[r2SCAN with half a core hole] a-GaZnO (Ga:Zn = 1:1), O atom (neighbours Ga at 1.83 Å (which has 4 O), Zn at 1.92 Å (3 O), Zn at 1.92 Å (4 O); 2.86 Å from the defect) at an O vacancy (charge 0; the missing O was bonded to 1 Ga and 2 Zn; nearest metals Ga at 1.5 Å, Zn at 1.6 Å, Zn at 1.7 Å, Zn at 3.5 Å and Zn at 3.6 Å), 1 eV broadening, energy scale calibrated to ZnO's measured peak (remark: not checked against measurements; a learned potential made the glass): maximum cross-section σ_max of the 1st of 4 O K-edge absorption peaks = 1.00 Mb, X-ray absorption cross-section σ at the 2nd of 4 O K-edge peaks = 1.01 Mb, O K-edge absorption cross section at the 3rd of 4 peaks = 0.64 Mb, O K-edge XAS peak cross-section (peak 4 of 4) = 0.69 Mb
[rev-vdW-DF2] amorphous SiO2 with 2.1 OSiMe3 and 2.1 OH per nm², band of the antisymmetric Si-C stretch of CH3 bonded to Si (mixed with the rock of CH3 bonded to Si; 5 modes per cell), 1.5 nm² cell (remark: one small patch, and a learned potential made the glass): mean bond distance of the stretching bonds = 1.871 Å